Computed values

| crystal | space group | experimental value | functional | remark | result |
|---|---|---|---|---|---|
| BaPdO3 | P63mc | - | PBEsol | - | average high-frequency dielectric constant 5.745; n_avg (long-wavelength limit, mean over directions) 2.397 |
| Li2BaSiTe4 | I-42m, No. 121 | - | SOGGA | doubtful | average high-frequency dielectric constant 6.927; n_avg (long-wavelength limit, mean over directions) 2.632 |
| B4CO4 | I-4, No. 82 | - | LDA | - | average high-frequency dielectric constant 3.780; n_avg (long-wavelength limit, mean over directions) 1.944; birefringence n∥ − n⊥ relative to the optic axis 0.011 |
| CsKSnF6 | P3m1, No. 156 | - | PBEsol | - | average high-frequency dielectric constant 2.222; n_avg (long-wavelength limit, mean over directions) 1.491; birefringence n∥ − n⊥ relative to the optic axis -0.015 |
| AgBS2 | I-42d | - | PBEsol | - | average high-frequency dielectric constant 8.007; n_avg (long-wavelength limit, mean over directions) 2.830 |
| Li2ZnSiSeSTe2 | P1, No. 1 | - | PBEsol | - | average high-frequency dielectric constant 6.708; n_avg (long-wavelength limit, mean over directions) 2.590 |
| Ca4PoTe3 | Pm-3m, No. 221 | - | GAM | - | average high-frequency dielectric constant 6.654; n_avg (long-wavelength limit, mean over directions) 2.579; birefringence n∥ − n⊥ relative to the optic axis 0.000 |
| Al4AsSb3 | I-42m | - | PBEsol | doubtful | average high-frequency dielectric constant 11.59; n_avg (long-wavelength limit, mean over directions) 3.404 |
| Zn2Ge2P3Sb | C2 | - | PBEsol | doubtful | average high-frequency dielectric constant 15.06; n_avg (long-wavelength limit, mean over directions) 3.881 |
| ordered InP0.6As0.4 | C2, No. 5 | - | EV93 | doubtful | average high-frequency dielectric constant 10.59; n_avg (long-wavelength limit, mean over directions) 3.255 |
| NaCl-type strontium monosulfide | - | electronic permittivity 4.36 (rock-salt), refractive index 2.107 (at 589 nm, 298 K) | r²SCAN | - | average high-frequency dielectric constant 4.270; n_avg (long-wavelength limit, mean over directions) 2.067; birefringence n∥ − n⊥ relative to the optic axis 0.000 |
| Na2SnI3Cl | Amm2, No. 38 | - | PBEsol | doubtful | average high-frequency dielectric constant 4.215; n_avg (long-wavelength limit, mean over directions) 2.053 |
| MgCuP | F-43m, No. 216 | - | PBEsol | doubtful | average high-frequency dielectric constant 12.68; n_avg (long-wavelength limit, mean over directions) 3.561 |
| InGa3Al2N6 | P31m, No. 157 | - | LDA | - | average high-frequency dielectric constant 5.595; n_avg (long-wavelength limit, mean over directions) 2.365; birefringence n∥ − n⊥ relative to the optic axis 0.030 |
| Be8Se5O3 | Cm, No. 8 | - | PBEsol | - | average high-frequency dielectric constant 5.950; energy at which optical absorption first reaches 10 per micrometre 3.780 eV; 589 nm reflectivity 20.98 %; real refractive index (589 nm) 2.690; extinction coefficient κ (λ = 589 nm) 0.011; real refractive index (193 nm) 2.962 |
| cubic spinel zinc orthogermanate | - | Zn2GeO4 (hexagonal, R-3): refractive index 1.802 (at 589 nm, along c) | PBEsol | - | average high-frequency dielectric constant 4.630; n_avg (long-wavelength limit, mean over directions) 2.152; birefringence n∥ − n⊥ relative to the optic axis 0.000 |